formula  system  functional  remark  result
reaction 1/2 [RhCl(CO)2]2(g) + 1/12 B2H6(g) → Rh(s) + 1/6 BCl3(g) + 2 CO(g) + 1/2 HCl(g)  -  ωB97M-V with measured sublimation enthalpies  this method missed its lab check  heat of reaction at 298 K (ΔH) 0.32 eV
a free-standing (100) film of 6 cation layers cut from rutile (P42/mnm) TiO2  2×2 cell, with 1 × (O replaced by 2 Cl) on each face per 54 Å² cell  r2SCAN+rVV10  not checked against measurements  layer-resolved ECoN averaged over both slab faces, cation layer 1 from the surface 4.6; layer-resolved ECoN averaged over both slab faces, cation layer 2 from the surface 5.65; layer-resolved ECoN averaged over both slab faces, cation layer 3 from the surface 5.75